First-principles data

compound  system  method  remark  ΔE for moving the solute from its most stable bulk Cu site to the segregation site (negative = downhill) [eV]
Co diffusion along the coincidence interface of Cu(001) with TiN(001)  periodic interface cell with 13:9 surface cells, 33.7° between the lattices, TiN strain 1.5% × 1.5%  r2SCAN meta-GGA  this method missed its lab check; an idealized interface; may depend on the cell's width  -0.39